Calculated properties

Crystal, Case, Functional, Remark, Result
"fluorinated monoclinic HfO2(-111), with 18.3 F per nm², after adding 6.1 HF per nm²", "one impact of a neutral 25 eV Ar atom, normally incident, aimed 1.12 Å from H at depth 2.2 Å and 0.58 Å from O at depth 2.9 Å, substrate temperature 0 K, depths relative to the highest substrate atom, negative above it", r2SCAN molecular dynamics, "the total energy wasn't well conserved; one trajectory, not a mean", projectile kinetic energy at 307.7 fs 1.81 eV
a-SiO2 with 1.4 free OH/nm², "one impact of a neutral 5 eV Cl atom, incident along the normal, aimed at a point 0.1 Å from the highest Si atom, on a line that passes 1.28 Å from O at the top and 1.96 Å from H 0.1 Å above the top, slab at 0 K, depths below the host's highest atom, negative above it", r2SCAN molecular dynamics, "the total energy wasn't well conserved; one trajectory, not a mean; a learned potential made the glass", projectile kinetic energy at 1.3 fs 5.09 eV; projectile kinetic energy at 13.3 fs 5.24 eV; projectile kinetic energy at 25.3 fs 4.97 eV; projectile kinetic energy at 38.8 fs 2.44 eV; projectile kinetic energy at 50.8 fs 0.42 eV; projectile kinetic energy at 77.8 fs 0.37 eV